Simulation summary

Calculations on Li3O4Tc (Pmmn, No. 59) with r2SCAN yield a field gradient Vzz (Tc) of -12.3 ×10²¹ V/m², a field gradient's asymmetry (Tc) of 0.12, a quadrupole coupling size (Tc) of 38.5 MHz and a highest NQR line (Tc) of 6.41 MHz. With r2SCAN, we obtain for CaAu8Al2 (C2/m) an electrons per atom (filled shells, Au 5d) of 9.7, a band centre from the Fermi level (filled shells, Au 5d) of -4.85 eV, an electrons per atom (filled shells, Al 3p) of 2.5 and a band centre from the Fermi level (filled shells, Al 3p) of -4.36 eV. Calculations on Ni4SnZn (C2/m, No. 12) with r2SCAN yield a states at Fermi level with spin-orbit coupling of 0.62 per eV per atom. Calculations on Mo5Nb4W (P4/mmm, No. 123) with r2SCAN yield a mean Bader charge (Nb) of 0.59 e, a mean Bader charge (W) of -0.13 e and a mean Bader charge (Mo) of -0.45 e. Calculations on LaMnMoSi2 (I-4m2, No. 119) with r2SCAN yield an absorption of a small sphere in water (400 to 700 nm) of 14 μm²/μm³ and an absorption of a small sphere in water (700 to 1350 nm) of 4.6 μm²/μm³. Calculations on BiLa3NSe (P21/m, No. 11) with HSE06 yield a theoretical band gap with spin-orbit coupling of 0.00 eV. Calculations on Ru2Si (C2/m, No. 12) with r2SCAN yield a reflectance (450 nm) of 62 %, a reflectance (550 nm) of 59 %, a reflectance (633 nm) of 59 % and a reflectance (650 nm) of 58 %. Calculations on BiLiRaSe3 (P21/m, No. 11) with r2SCAN+rVV10 yield a nearest neighbours (Li–Se) of 2.56 Å, a nearest neighbours (Bi–Se) of 2.90 Å and a nearest neighbours (Ra–Se) of 3.37 Å.